## orthorhombic PdPtSi₂ (Pmn2₁), +2.25% shear, axes [001] and [100]
RPBE results
density of electronic states g(E) within roughly 0.2 eV on either side of the Fermi level: 0.234 states/eV per atom